Simulation summary

Formula	Symmetry	Case	Theory	Result
HfN4Nb2Ta	P3m1, trigonal	point defect O_N (next to 3 Hf and 3 Nb), site fraction 1/16	PBEsol	mean density of states in a window of roughly ±0.4 eV centred on EF 0.248 states/eV per atom
L11 PtAg	R-3m	Li substituting for Ag, 12.5% Li	LAK	mean density of states in a window of roughly ±0.4 eV centred on EF 0.374 states/eV per atom
Fe2Ni3Pt3	P4mm, tetragonal	point defect Cu_Ni (next to 4 Fe, 4 Ni and 4 Pt), doped with 16.7% copper	PBE	mean density of states in a window of roughly ±0.4 eV centred on EF 0.944 states/eV per atom; spin polarisation near the Fermi level -50.27 %; total magnetization of the cell 18.11 μ_B; largest atomic spin magnetic moment 3.082 μ_B
ZrCr2N3	Fmmm	-	PBEsol	mean density of states in a window of roughly ±0.4 eV centred on EF 0.362 states/eV per atom; largest atomic spin magnetic moment 1.992 μ_B
MoNbSe8W2	P-6m2, hexagonal	point defect Bi_W, doped with 25% bismuth	r2SCAN+D3(BJ)	mean density of states in a window of roughly ±0.4 eV centred on EF 0.294 states/eV per atom
Al3As2GaN2	R3m, rhombohedral	-	PBEsol	mean density of states in a window of roughly ±0.4 eV centred on EF 0.163 states/eV per atom
Hf5ZrN6	P2/m	neutral Hf vacancy (site 1 of 3), 24-atom cell	r2SCAN+rVV10	mean density of states in a window of roughly ±0.4 eV centred on EF 0.239 states/eV per atom
R8 Ge	R-3, rhombohedral	neutral point defect C_i, periodic cell with 32 atoms	GFN1-xTB (tight binding)	mean density of states in a window of roughly ±0.4 eV centred on EF 0.191 states/eV per atom